Formula	Method	Magnetic moment [μB per atom]	lab value
cadmium chromium selenide spinel	LDA (VWN)	0.85	saturation moment per atom = 0.854 μB (spinel)